orthorhombic yttrium indium oxide(100) surface, terminated by 2 O over YO; r²SCAN; surface energy 1.4 J m-2